1. single Mg adatom at a densely packed step edge of Pt(100): r2SCAN+rVV10 (remark: the program warned about an electronic state) d(Pt)_min at the bottom of the step 2.63 Å, Bader charge at the step's foot 1.56 e, Hirshfeld local magnetic moment magnitude at the bottom of the step 0.00 μ_B